Simulation summary

Crystal & Symmetry & System & Theory & Result \\
\hline
(100) tetragonal HfTiTa$_2$Ge$_2$ surface & I4mm & 7.6 Å film & DFT (r2SCAN) & average nearest-neighbor distance 2.699 Å; separation of the film's two opposite outermost atomic planes 6.099 Å; minimum distance between any two atoms 2.612 Å \\
monoclinic Ag$_2$In$_2$STe$_2$Se & C2 & - & hybrid DFT (HSE06) & enthalpy of formation -0.47 eV per atom \\